Simulation summary

formula & symmetry & case & theory & remark & result \\
\hline
vanadium trialuminide & I4/mmm & D0₂₂, ideal tension in [001], relaxed transverse and shear stresses & r2SCAN meta-GGA & run without spin, though a magnetic state lies lower at the highest stress; past the first instability in r2SCAN & smallest vanadium–aluminum separation at maximum stress between atoms that were neighbours at zero strain 2.61 Å; length of the longest original V–Al bond at the stress maximum 3.17 Å; minimum Al–Al distance at maximum stress among atoms that are neighbors in the unstrained crystal 2.61 Å; length of the longest original Al–Al bond at the stress maximum 3.17 Å \\
rutile titanium(IV) oxide & - & Co_Ti center & r2SCAN meta-GGA & - & unpaired electron number in the q = +1 state 2; unpaired electron number in the q = 0 state 1; unpaired electron number in the q = -2 state 3; unpaired electron number in the q = -3 state 2; Co site-projected magnetic moment inside the PAW augmentation sphere, defect charge +1 1.04 μB; Co site-projected magnetic moment inside the PAW augmentation sphere, defect charge 0 0.84 μB \\
non-crystalline In–Ga–Zn oxide with [In]:[Ga]:[Zn] = 1:4:1 & - & In atom (with a share of the trapped electrons; neighbours O at 2.19, 2.22, 2.23, 2.37 and 2.49 Å; nearest metal Zn at 2.61 Å; 3.01 Å from the defect) at interstitial H (charge -1; as a hydroxyl; nearest metals Ga at 2.2 Å, Ga at 2.7 Å, Ga at 2.7 Å, Ga at 2.8 Å and In at 3.0 Å) & LAK ΔSCF on r2SCAN geometries & not checked against measurements; a learned potential made the glass; metals trap two of the electrons, and in HSE06 such forms are almost never as stable as charge +1; includes a lasting rearrangement of the glass; without the cell's charged background, about 0.2 eV higher per unit of positive charge & In 3d core-level binding energy shift relative to the In average in the defect-free film -0.85 eV \\
SiHCl₃* → SiCl₃* + H* on the Si-terminated CoSi₂(111) surface with 3.4 acac/nm² preadsorbed & - & 1.49 nm² cell, acac: acetylacetonate & r2SCAN+rVV10//rev-vdW-DF2 & the same calculation in rev-vdW-DF2 missed its lab check on clean surfaces' barriers; the layer has a lower arrangement that the search missed; counts from the reactant's rearranged layer; the barrier may be too low, as DFT didn't follow the whole path; a lower path may have been missed & transition-state level on the energy profile, with the gas-phase reactant as zero 2.00 eV \\
zincblende gallium monoarsenide & - & Vac_As–C_As complex, charge +1, spin 1/2, about Cs symmetry, nucleus: As with 4 Ga at 2.44 to 2.47 Å, 2.44 Å from the atom with the most spin & PBEsol on HSE06 geometries & this charge is never the stable one & quadrupole coupling constant e²qQ/h of ⁷⁵As 29.8 MHz; spin-up minus spin-down electron count in the atom's Voronoi cell 0.039 electrons \\
cyclo[C(CH₃)(SiH)CHCHCHCH]* → (MeCp)* + SiH* on the Si-terminated HfSi(210) surface (axes b < c < a) & - & - & r2SCAN+rVV10//rev-vdW-DF2 & the same calculation in rev-vdW-DF2 missed its lab check & barrier height from the adsorbed reactant to the transition state 0.65 eV \\
diamond cubic Si & Fd-3m & Au on Si's site next to interstitial Fe, charge +1, spin 1, about Cs symmetry, nucleus: Si with 4 Si at 2.35 to 2.41 Å and 1 Fe at 2.66 Å, 2.66 Å from the atom with the most spin & PBEsol on HSE06 geometries & another electronic state than HSE06's; may be spin-contaminated & spin-up minus spin-down electron count in the atom's Voronoi cell 0.014 electrons \\
α-cristobalite SiO2(101) with 4.9 single silanols per nm² & - & band of the symmetric C-H stretch of CH3 bonded to Si (3 modes per cell) at the reacting site after the step Hf-O-H* + SiMe3(NMe2) → Hf-O-SiMe3* + HNMe2 (earlier: HfCl4 binds at O-H and loses Cl as HCl, then H2O replaces the grafted group's Cl with OH, releasing HCl (three times)), 1.6 nm² cell & r2SCAN+rVV10 & such values missed their lab check in r2SCAN+rVV10; the product may have lower forms & ν̃_harm of the band's lowest-wavenumber component 3000 1/cm; ω_harm (highest mode of the band) 3016 1/cm \\
non-crystalline In–Ga–Zn oxide with [In]:[Ga]:[Zn] = 3:1:1 & - & In atom (bonded to 5 O; 2.85 Å from the defect) at interstitial H (charge -1; as a hydroxyl; nearest metals In at 2.6 Å, Zn at 2.8 Å, In at 2.8 Å, In at 2.9 Å and In at 3.0 Å) & HSE06 on r2SCAN geometries & such values missed their lab check, which had only other elements; a learned potential made the glass; it may ionize in a larger cell; metals trap two of the electrons, and in HSE06 such forms are almost never as stable as charge +1; includes a lasting rearrangement of the glass & ¹¹⁵In quadrupole coupling C_Q (eQV_zz/h) -319 MHz \\
bare (001) facet of the β polymorph of Mo₂N & - & ordered monolayer of the carboxylic acid C9H18O2 (R-COOH → RCOO* + ½ H2, R = octyl), Γ = 3.69 molecules nm⁻², 2/cell & optB88-vdW on rev-vdW-DF2 geometries & this kind of calculation missed its lab check; r2SCAN+rVV10's magnetism here may be an artefact; such changes were mostly too negative; noisy by about 0.05 eV & work function difference (coated minus uncoated) -0.86 eV \\
non-crystalline In–Ga–Zn oxide with [In]:[Ga]:[Zn] = 1:2:1 & - & O atom (bonded to 1 In and 2 Ga; 2.97 Å from the defect) at an O vacancy (charge 0; the missing O was bonded to 1 In, 1 Ga and 1 Zn; nearest metals Ga at 1.7 Å, Zn at 1.7 Å, In at 2.9 Å, Ga at 3.1 Å and Ga at 3.2 Å) & HSE06 on r2SCAN geometries & such values missed their lab check; a learned potential made the glass; includes a lasting rearrangement of the glass & ¹⁷O NMR quadrupolar coupling parameter C_Q 6.29 MHz \\
4H-SiC & P63mc & Cl on C's site next to interstitial F, 4H polytype, charge -1, spin 1/2, on the hexagonal site of C, about C1 symmetry, nucleus: Cl with 3 Si at 2.03 to 2.53 Å and 1 F at 2.20 Å, part of the defect, 2.53 Å from the atom with the most spin & HSE06 hybrid DFT & the sign means little, as η is near 1 & ³⁵Cl nuclear quadrupole coupling constant e²qQ/h 15.0 MHz; quadrupole asymmetry parameter 0.99 \\